formula & symmetry & system & method & result \\
\hline
β-Li2O4S & P21/c, no. 14 & -0.75% uniaxial strain along [010] & r²SCAN & strain energy per atom 0.130 meV per atom; axial stress under uniaxial loading (tensile positive) -0.447 GPa \\
AlBN2 & P-4m2, no. 115 & -1.5% biaxial strain in the (001) plane, other dimensions held & PBE+D3(BJ) & strain energy per atom 7.296 meV per atom; mean in-plane stress (negative in compression) -9.666 GPa \\
3R-S2W & R3m, no. 160 & -1.2% biaxial strain in the (0001) plane & PET-OMAD-S+D3(BJ) (machine-learned potential) & strain energy per atom 5.026 meV per atom; mean in-plane stress (negative in compression) -4.161 GPa \\
B27 SiTi & - & +0.8% uniaxial strain along [001] & MACE-MPA-0 (machine-learned potential) & strain energy per atom 0.679 meV per atom; axial stress under uniaxial loading (tensile positive) 1.856 GPa \\
ordered Cu3Sn0.5Ge0.5 & Pmm2, no. 25 & +1% uniaxial strain along [001] & SevenNet-0 (machine-learned potential) & strain energy per atom 0.184 meV per atom; axial stress under uniaxial loading (tensile positive) 0.427 GPa \\
Hf3ZrS6Se2 & Cm & +1.2% biaxial strain in the (100) plane & PBE+D3(BJ) & strain energy per atom 2.744 meV per atom; mean in-plane stress (negative in compression) 1.762 GPa \\
TeZn & F-43m, no. 216 & -3% biaxial strain in the (110) plane, other dimensions held & SevenNet-l3i5 (machine-learned potential) & strain energy per atom 19.03 meV per atom; mean in-plane stress (negative in compression) -3.648 GPa \\
Sb2Te3 & - & atomically thin sheet, -1.5% biaxial strain in its plane & MACE-MPA-0+D3(BJ) (machine-learned potential) & strain energy per atom 2.912 meV per atom; avg. in-plane σ2D (tension > 0) -1.015 N/m \\